First-principles data

wurtzite AlN, carbon–carbon complex (CN–CN), ground-state configuration in each charge state / HSE (remark: not checked against measurements) / change in formation energy at a hydrostatic volume change of -1.5% (charge -1, Fermi level at the valence band top): 154 meV / change in formation energy at a hydrostatic volume change of +1.5% (charge -1, Fermi level at the valence band top): -153 meV / change in formation energy at -2% biaxial strain in the (001) plane (charge -1, Fermi level at the valence band top): 604 meV / change in formation energy at +2% biaxial strain in the (001) plane (charge -1, Fermi level at the valence band top): -614 meV / change in formation energy at -1% strain under uniaxial stress along [100] in the most favourable orientation (charge -1, Fermi level at the valence band top): 108 meV / change in formation energy at +1% strain under uniaxial stress along [100] in the most favourable orientation (charge -1, Fermi level at the valence band top): -119 meV
diamond (C), nitrogen–germanium complex (NC–GeC), charge 0, spin 1/2, about Cs symmetry, nucleus: N with 2 C at 1.43 Å and 1 Ge at 1.73 Å, part of the defect, 2.02 Å from the atom with the most spin / DD-PBE0 on HSE06 geometries / isotropic ¹⁴N hyperfine coupling a: 108 MHz / axial ¹⁴N hyperfine coupling b (A∥ = a + 2b): 10.1 MHz / quadrupole coupling eQVzz/h of ¹⁴N: -4.07 MHz / net spin on the atom (in its Voronoi cell): 0.186 electrons
cubic Al3GaP4 (P-43m), gold-on-aluminum substitution (AuAl), atomically ordered alloy / r²SCAN with HSE06 band edges / highest stable charge: 1 e / lowest stable charge: -2 e
the reaction 1/2 [RhCl(CO)2]2(g) + HCHO(g) → Rh(s) + 3 CO(g) + 1/2 H2(g) + HCl(g) / RPBE//rev-vdW-DF2 (remark: this method missed its lab check, putting depositions too far uphill) / reaction free energy with each gas at 1 bar (200 °C): -0.18 eV
aqueous cleavage of the Ge-Si bond of Ge(OH)2-Si on an edge of a ten-atom cage cut from silicon and capped with H, as on a (100) face, with Si elsewhere (a cluster model of SiGe) by HF2⁻, associative pathway, 3 additional explicit waters, etchant concentration 1 mol/L / PBE0-D3(BJ)/SMD//B3LYP-D4 (remark: this method missed its lab check) / Gibbs energy of the reactant complex relative to the separated reactants (25 °C): 15.5 kJ/mol / Gibbs energy of the first transition state relative to the separated reactants (Ge-F forms, 25 °C): 52.7 kJ/mol / Gibbs energy of the first intermediate relative to the separated reactants (adduct, 25 °C): 42.5 kJ/mol / Gibbs energy of the second transition state relative to the separated reactants (Ge-Si breaks, 25 °C): 107.9 kJ/mol / Gibbs energy of the second intermediate relative to the separated reactants (with the bond broken and a new group on the center, 25 °C): 101.2 kJ/mol / Gibbs energy of the third transition state relative to the separated reactants (3 H transfers, 25 °C): 116.2 kJ/mol
Zn0.67Mg0.33O in the flat-layer P6_3/mmc-type hexagonal structure (planarity imposed), cation sites 12.5% occupied by Y and 6.25% vacant for charge neutrality, zero pressure, one Zn23Mg16Y6O48 SQS / GGA-PBEsol (remark: not checked against measurements) / energy relative to the wurtzite phase: 17.2 meV per formula unit
monoclinic HfO2 (P2_1/c), tantalum–lanthanum complex (TaHf–LaHf), charge +1, spin 1/2, about C1 symmetry, nucleus: Ta with 7 O at 1.89 to 2.23 Å, part of the defect, 3.91 Å from the atom with the most spin / HSE / net spin on the atom (in its Voronoi cell): 0.000 electrons
Pca2₁ ZrO2 with La on 6.25% and Nb on 6.25% of the cation sites, uniform cation-plane-crossing switching path through Pbcm (oxygen crosses), (001) film, ε_biax = -2%, one quasirandom Zr28La2Nb2O64 cell / r²SCAN (remark: the same calculation in r2SCAN+rVV10 missed its lab check; real films switch at far lower fields) / intrinsic coercive field from the path's steepest slope (forward): 13.4 MV/cm / intrinsic coercive field from the path's steepest slope (backward): 12.2 MV/cm
hexafluorobutadiene adsorbed on bare hexagonal La2O3(0001), intact molecule, surface coverage 0.83 nm^-2 / r²SCAN+rVV10 (remark: not checked against measurements; at best metastable, as a reacted form is lower in r2SCAN+rVV10) / adsorption energy (negative if bound): -1.98 eV
Ti(CH2)Cl3 surface species on C54-TiSi2(131) with Si and Ti in the outermost layer (axis lengths a < b < c) / rev-vdW-DF2 (remark: some starts fell apart, so it may be short-lived) / longest C-H bond length within the adsorbate: 1.11 Å / longest Ti-Cl bond length within the adsorbate: 2.49 Å
cubic Al2Au (Fm-3m), vacancy-mediated migration of zinc, occupying the Al lattice site, associated with a missing Al atom / RPBE on r²SCAN geometries (remark: the same calculation in r2SCAN missed its lab check) / activation energy of diffusion at a fixed vacancy concentration: 0.87 eV
[Ga(C2H8N2)2(H2O)2]3+ + C2H8N2 = [Ga(C2H8N2)3]3+ + 2 H2O (aqueous), ligand, in any protonation state: ethylenediamine / ωB97M-V/SMD//B3LYP-D4 with 12 explicit outer waters (remark: this method missed its lab check; the method's mean absolute error on like measurements is 2.5 log units; a structure keeps a stray imaginary mode) / log10 of the binding constant at 25 °C: 9.3 / standard Gibbs energy of reaction at 25 °C: -53.2 kJ/mol